Simulation summary

When substitutional H in c-silicon is calculated with hybrid DFT (HSE06) (remark: unreliable, as a larger cell changes the relaxation energy greatly; this method missed its lab check on levels), the relaxation energy (hole capture at charge -1) is 0.33 eV and the mean phonon energy (hole capture at charge -1) is 41 meV.
When Co at an interstitial site in monoclinic hafnia (N↑ − N↓ equivalent to 2 μB at q = +1 and 1 μB at q = 0, higher-lying local minimum at q = +1) is calculated with HISS (remark: such values missed their lab check), the relaxation energy (charge +1, from the geometry of charge 0) is 1.35 eV, the Huang Rhys factor (charge +1, from the geometry of charge 0) is 51, the effective phonon energy (charge +1, along the +1/0 configuration coordinate) is 22 meV, the relaxation energy (charge 0, from the geometry of charge +1) is 1.48 eV, the Huang Rhys factor (charge 0, from the geometry of charge +1) is 49 and the effective phonon energy (charge 0, along the +1/0 configuration coordinate) is 26 meV.
When a silicon divacancy in 4H-silicon carbide (both defect sites at hexagonal (h) Si positions, net magnetization 6 μB in charge state -2 and 5 μB in charge state -3, with charge state -2 in a metastable structure) is calculated with hybrid DFT (HSE06) (remark: the same atoms are lower as another defect; the spin is unsure; the pair isn't bound at some charges; such values missed their lab check), the relaxation energy (charge -2, from the geometry of charge -3) is 0.25 eV, the Huang Rhys factor (charge -2, from the geometry of charge -3) is 3.9, the effective phonon energy (charge -2, along the -2/-3 configuration coordinate) is 50 meV, the relaxation energy (charge -3, from the geometry of charge -2) is 0.25 eV, the Huang Rhys factor (charge -3, from the geometry of charge -2) is 3.9 and the effective phonon energy (charge -3, along the -2/-3 configuration coordinate) is 50 meV.
We ran DFT (r2SCAN) on a Sc-on-Ga substitution adjacent to a Ga vacancy in wurtzite gallium(III) nitride (M_tot = 2 μ_B at q = +1, M_tot = 3 μ_B at q = 0) (remark: may be a broken-symmetry spin state; the spin is unsure; the pair isn't bound at some charges; one charge would lose its carrier to a band; such values missed their lab check) and found that its relaxation energy (charge +1, from the geometry of charge 0) is 0.31 eV, its Huang Rhys factor (charge +1, from the geometry of charge 0) is 6.9, its effective phonon energy (charge +1, along the +1/0 configuration coordinate) is 31 meV, its relaxation energy (charge 0, from the geometry of charge +1) is 0.31 eV, its Huang Rhys factor (charge 0, from the geometry of charge +1) is 7.0 and its effective phonon energy (charge 0, along the +1/0 configuration coordinate) is 30 meV.
We ran HISS on a Pd-on-Si substitution in α-quartz silicon dioxide (space group P3_221, No. 154) (N↑ − N↓ equivalent to 1 μB at q = -1 and 0 μB at q = -2, higher-lying local minimum at q = -2) (remark: a lower electronic state was found; a lower state was found; such values missed their lab check) and found that its relaxation energy (charge -1, from the geometry of charge -2) is 1.27 eV and its relaxation energy (charge -2, from the geometry of charge -1) is 1.38 eV.
When interstitial N in β-Ga2O3 (space group C2/m) (net spin 1 μB at charge +4 and 0 μB at charge +3) is calculated with DD-r2SCAN (remark: the same atoms are lower as another defect; such values missed their lab check), the relaxation energy (charge +4, from the geometry of charge +3) is 1.84 eV, the Huang Rhys factor (charge +4, from the geometry of charge +3) is 45, the effective phonon energy (charge +4, along the +4/+3 configuration coordinate) is 37 meV, the relaxation energy (charge +3, from the geometry of charge +4) is 2.18 eV, the Huang Rhys factor (charge +3, from the geometry of charge +4) is 43 and the effective phonon energy (charge +3, along the +4/+3 configuration coordinate) is 48 meV.
When a Sb-on-N substitution in β-silicon nitride (space group P6_3/m, No. 176) (N site surrounded by 3 Si atoms averaging 1.74 Å away, m_tot(q = 0) = 0 μB, m_tot(q = -1) = 1 μB) is calculated with hybrid DFT (HSE06) (remark: it has rearranged away from the named sites; one charge is never the lowest (negative U); such values missed their lab check), the relaxation energy (charge 0, from the geometry of charge -1) is 1.68 eV, the Huang Rhys factor (charge 0, from the geometry of charge -1) is 34, the effective phonon energy (charge 0, along the 0/-1 configuration coordinate) is 45 meV, the relaxation energy (charge -1, from the geometry of charge 0) is 1.06 eV, the Huang Rhys factor (charge -1, from the geometry of charge 0) is 20 and the effective phonon energy (charge -1, along the 0/-1 configuration coordinate) is 47 meV.
When a W-on-In substitution in IGZO (space group P2/m, No. 10) (ordered-cation cell, In site, coordination number 6 (O), d_avg = 2.19 Å, M = 1 μB (q = +2), M = 2 μB (q = +1)) is calculated with hybrid DFT (HSE06) (remark: from an extrapolated curve; such values missed their lab check), the relaxation energy (charge +1, from the geometry of charge +2) is 0.93 eV and the Huang Rhys factor (charge +1, from the geometry of charge +2) is 20.
When a P-on-Al substitution in α-aluminum oxide (space group R-3c, No. 167) (M_tot = 1 μ_B at q = -3, M_tot = 0 μ_B at q = -4) is calculated with hybrid DFT (HSE06) (remark: one charge is never the lowest (negative U); an unsure charge correction; such values missed their lab check), the relaxation energy (charge -3, from the geometry of charge -4) is 1.77 eV, the Huang Rhys factor (charge -3, from the geometry of charge -4) is 40, the effective phonon energy (charge -3, along the -3/-4 configuration coordinate) is 38 meV, the relaxation energy (charge -4, from the geometry of charge -3) is 1.98 eV, the Huang Rhys factor (charge -4, from the geometry of charge -3) is 40 and the effective phonon energy (charge -4, along the -3/-4 configuration coordinate) is 44 meV.
When F at an interstitial site in monoclinic zirconium dioxide (space group P2_1/c, No. 14) (N↑ − N↓ equivalent to 1 μB at q = 0 and 0 μB at q = -1, higher-lying local minimum at q = 0) is calculated with hybrid DFT (HSE06) (remark: from an extrapolated curve; such values missed their lab check), the relaxation energy (charge 0, from the geometry of charge -1) is 1.39 eV and the Huang Rhys factor (charge 0, from the geometry of charge -1) is 34.
We ran HISS on Co on Si's site in zinc-blende SiGe (space group F-43m) (an ordered alloy, net spin 2 μB at charge -1 and 3 μB at charge -2) (remark: such values missed their lab check) and found that its relaxation energy (charge -1, from the geometry of charge -2) is 0.11 eV, its Huang Rhys factor (charge -1, from the geometry of charge -2) is 5.7, its effective phonon energy (charge -1, along the -1/-2 configuration coordinate) is 20 meV, its relaxation energy (charge -2, from the geometry of charge -1) is 0.13 eV, its Huang Rhys factor (charge -2, from the geometry of charge -1) is 6.1 and its effective phonon energy (charge -2, along the -1/-2 configuration coordinate) is 21 meV.
We ran hybrid DFT (HSE06) on C at an interstitial site in w-aluminum nitride (N↑ − N↓ equivalent to 1 μB at q = -1 and 0 μB at q = -2, higher-lying local minimum at q = -2) (remark: such values missed their lab check) and found that its relaxation energy (charge -1, from the geometry of charge -2) is 0.99 eV, its Huang Rhys factor (charge -1, from the geometry of charge -2) is 27, its effective phonon energy (charge -1, along the -1/-2 configuration coordinate) is 31 meV, its relaxation energy (charge -2, from the geometry of charge -1) is 1.07 eV, its Huang Rhys factor (charge -2, from the geometry of charge -1) is 17 and its effective phonon energy (charge -2, along the -1/-2 configuration coordinate) is 57 meV.